cubic hafnium nitride HfN [Fm-3m], vacancy-mediated migration of Ru, at a Hf lattice site with a paired Hf vacancy, rich limits bounded by the pure elements or by spontaneously forming vacancies, no competing compounds included
functional: optB86b-vdW on r2SCAN geometries
remark: the same calculation in r2SCAN missed its lab check; a lower path may be missing; diffusion in real samples may be far faster
activation energy of diffusion with equilibrium vacancies (Hf-rich): 4.38 eV
activation energy of diffusion with equilibrium vacancies (N-rich): 2.72 eV